r2SCAN+D3(BJ) predicts that Ti2ZrS4Se2 (P3m1) (on the lattice of Hf2ZrS4Se2) has a mean NN distance of 2.532 Å and a mean bond length between the Ti site and its 6 nearest neighbours of 2.512 Å.
HSE06 gives sphalerite-type cadmium selenide (-3% biaxial strain in the (110) plane, other dimensions held) a mean NN distance of 2.606 Å, a minimum first-shell distance around Cd of 2.606 Å and a d_max from Cd to its first coordination shell of 2.610 Å.